Simulation summary

cubic La3SiBr3 [Pm-3m, #221] by r²SCAN → ρph(300 K) along the best-conducting direction (r2SCAN) 42.03 μΩ-cm, r2SCAN electrical resistivity anisotropy ratio (max/min) 1, phonon-limited resistivity at 77 K from the Ziman formula (r2SCAN) 7.33 μΩ-cm, temperature coefficient of the phonon-limited resistivity at 300 K in r2SCAN 0.36 % per K, r2SCAN Drude scattering time τ at 300 K 10.7 fs, intraband plasma energy at the r2SCAN level 3.29 eV
rhombohedral Pb2SbCl [R-3m, #166] by HSE06 with spin-orbit coupling → bandgap calculated using HSE06 with SOC 0.00 eV
tetragonal MgIn [P4/mmm, #123] by r²SCAN → coherence length ξ of the defect-free superconductor calculated with the r2SCAN functional 2058 nm, clean-limit London penetration depth (r2SCAN) 25 nm, r2SCAN product λ⟨ω²⟩ of EPC constant and mean square phonon frequency 98 meV², α²F-weighted log-average phonon energy from r2SCAN 10.7 meV
hexagonal ordered Rb0.5Na0.5GaAs [P-6m2, #187] by r²SCAN → crystal density 4.51 g/cm³, cohesive energy 2.68 eV/atom, Fermi-level density of states 0.02 per eV per atom
trigonal KAgMgTe2 [P3m1, #156], temperature: 300 by Boltzmann equation in PET-MAD, on a structure that the potential relaxed and DFT didn't → off-diagonal fraction κOD/κL at 300 K (phonon Boltzmann transport, MLFF) 8 %, four-phonon scattering rate normalized to the total rate for heat-carrying phonons at 300 K (BTE with MLP force constants) 20 %, phonon mean-free-path at a normalised accumulated thermal conductivity of 0.5 at 300 K (Peierls–Boltzmann equation, ML interatomic potential) 10.7 nm
AgLuS2 [I41md] by r2SCAN, averaged at 300 K → ⟨mh*⟩ 0.61 mₑ
tetragonal InSn2Br5 [I4/mcm, #140] by r2SCAN+rVV10 with independent particles and HSE06's gap → high-frequency dielectric constant ε∞ in the independent-particle approximation 6.02, Abbe's number 9.0, difference in optical absorption threshold between polarizations 0.10 eV, photovoltaic efficiency limit for an absorber thickness of 500 nm 3.4 %, abs. coeff. (589 nm) 0.00 per μm
orthorhombic Cs2Ga2As2O7 [Imm2, #44] by r2SCAN+rVV10 → crystal density 4.41 g/cm³, decomposition energy (negative if stable) -25 meV per atom, cohesive energy 4.47 eV/atom
W2O3N2 [Pmmn] by r²SCAN → atomic volume 13.4 Å³ per atom
jalpaite Ag3CuS2 by HSE → computed direct gap Eg^dir 0.98 eV [lab value: band gap 1.05 eV (tetragonal, 298 K, direct, approximate value)]
cubic Nb6RhIn [Pm-3, #200] by anisotropic Eliashberg theory in r2SCAN → r2SCAN superconducting critical temperature from the anisotropic Eliashberg equations 15.7 K
orthorhombic Cs3Pt2Ge2Cl [Cmcm, #63] by a learned potential, on a structure that the potential relaxed and DFT didn't → volume of the MLFF-optimized structure without DFT optimization 34.65 Å³ per atom, energy of formation ΔEf from a machine-learned interatomic potential at the geometry optimized with that potential rather than DFT -0.776 eV/atom, ML-potential decomposition energy (negative if stable, structure relaxed by the potential and not by DFT) 45 meV per atom
cubic Li2RhSb [F-43m, #216] by r2SCAN, from the optical spectrum → plasma frequency of the conduction electrons 6.37 eV
LaIrSi2 [Cmcm] by r2SCAN with the coupling to phonons → γ (r2SCAN) 6.98 mJ/(mol K²)
orthorhombic LiHf2N3 [Cmcm, #63] by r²SCAN (remark: or more) → maximum directional electron effective mass 50 mₑ, maximum eigenvalue of the hole effective-mass tensor 50 mₑ
Hf3ZnN [Cmcm] by r2SCAN+rVV10 → flat-surface absorptance averaged over the solar spectrum 49 %, localised surface plasmon Q factor (−ε1/ε2) for 1550 nm light 0.43, reflectance at 1550 nm 64 %, polarization-dependent reflectance difference (1550 nm) 35 points
trigonal zirconium(IV) selenide [P-3m1, #164] by r²SCAN → conduction-band effective mass 0.49 mₑ
Na2Pt [I4/mcm] by r²SCAN → net magnetic moment μ 0.00 μB per atom
trigonal SrMg2P2 [P-3m1, #164] by r2SCAN+rVV10 → crystal density 2.86 g/cm³, decomposition energy (negative if stable) -130 meV per atom, cohesive energy 3.69 eV/atom
rhombohedral RbBrF [R-3m, #166] by r2SCAN+rVV10 → net magnetic moment μ 0.00 μB per atom
monoclinic RbAg3Se2 [C2/m, #12] by r2SCAN+rVV10, averaged at 300 K → ⟨mh*⟩ 0.72 mₑ
monoclinic SiCH2Br2 [Cc, #9] by HSE → computed band gap Eg 5.27 eV
monoclinic Li2SnSe3 [Cc, #9] by r²SCAN → formation energy from the elements -0.96 eV/atom
rhombohedral YGaS3 [R3m, #160] by r2SCAN+rVV10 → electron effective mass for density of states calculations 0.24 mₑ, electron effective mass in the lightest direction 0.20 mₑ, maximum directional electron effective mass 0.44 mₑ, energy of the next band above the CBM at the same k-point, relative to the CBM 2.99 eV, valence-band DOS effective mass 2.52 mₑ, hole effective mass in the lightest direction 0.87 mₑ
SrNb2WSe6 [P-62m] by r2SCAN+rVV10 with independent particles and r2SCAN+rVV10's gap, where absorption reaches 1 per μm (remark: by direct transitions alone, 0.13 eV above the indirect gap) → E(α = 1 μm⁻¹) 1.31 eV
rhombohedral CaGaSnN3 [R3m, #160] by a fit to the RPA's screening (on r2SCAN's bands) → range-separation parameter μ 1.42 Å⁻¹
rocksalt tin(II) selenide [Fm-3m, #225] by vdW-DF-cx → formation energy from the elements -0.45 eV/atom [lab value: SnSe (Pnma): formation enthalpy -91 kJ/mol]
FeSi-type ZrSb by r2SCAN+rVV10 → crystal density 7.83 g/cm³, decomposition energy (negative if stable) -43 meV per atom, cohesive energy 5.22 eV/atom, Fermi-level density of states 0.43 per eV per atom
Ru2Se3S [R-3] by r2SCAN+rVV10 → net magnetic moment μ 0.00 μB per atom
orthorhombic sodium tetrachloropalladate(II) [Cmmm, #65] by r2SCAN+rVV10 → crystal density 3.03 g/cm³, decomposition energy (negative if stable) 114 meV per atom, cohesive energy 3.13 eV/atom
tetragonal KTh2Te6 [I4/mmm, #139] by r2SCAN, from the optical spectrum → plasma frequency of the conduction electrons 4.35 eV
hexagonal HfBeB [P-6m2, #187] by r²SCAN → atomic volume 11.2 Å³ per atom